DFT results

compound & space group & theory & electron effective mass me* at 4° from a [m₀] & me* at 4° from the (010) plane normal [m₀] \\
\hline
C₉H₉F₃N₄O₄ & P-1 & r2SCAN+rVV10 & 2.8 & 46 \\